Calculated properties

Sc2SbP [P63/mmc]; DFT-r2SCAN; real permittivity ε′ at 633 nm: 10; ε2 at 633 nm: 12
Pd3S2 [C2/c]; DFT-r2SCAN; real permittivity ε′ at 633 nm: -4.0; ε2 at 633 nm: 15
La3Rh3Ga8 [C2/m]; DFT-r2SCAN; real permittivity ε′ at 633 nm: -1.2; ε2 at 633 nm: 23
BaHg [Pm-3m]; DFT-r2SCAN; real permittivity ε′ at 633 nm: -8.1; ε2 at 633 nm: 11
Nb2NiRh3 [Cmmm]; DFT-r2SCAN; real permittivity ε′ at 633 nm: 6.7; ε2 at 633 nm: 40
Sc2ZrCo [P4/mmm]; DFT-r2SCAN; real permittivity ε′ at 633 nm: 4.2; ε2 at 633 nm: 21
Zr2Au3Ga [Fmmm]; DFT-r2SCAN; real permittivity ε′ at 633 nm: -3.4; ε2 at 633 nm: 24
Y2Pt6Si [C2/m]; DFT-r2SCAN; real permittivity ε′ at 633 nm: -1.8; ε2 at 633 nm: 24
Ta2GaC [R3m]; DFT-r2SCAN; real permittivity ε′ at 633 nm: 2.3; ε2 at 633 nm: 19
Sr6AgIn5 [Cmmm]; DFT-r2SCAN; real permittivity ε′ at 633 nm: -6.8; ε2 at 633 nm: 12
MoNiAs2 [P63/mmc]; DFT-r2SCAN; real permittivity ε′ at 633 nm: 10; ε2 at 633 nm: 22
Mn2AsP [Pmma]; DFT-r2SCAN; real permittivity ε′ at 633 nm: -5.3; ε2 at 633 nm: 14